infinite-layer CaCuO2 by GGA-PBEsol => density of states N(E) averaged over approximately E_F ± 0.4 eV 0.181 states/eV per atom
HfNiAl5 (P4/mmm) by PBEsol+DMFT => largest lasting magnetic moment of any d shell in the paramagnetic regime 0.014 μB, maximum instantaneous local moment of a d shell 0.935 μB, quasiparticle mass renormalisation 1.022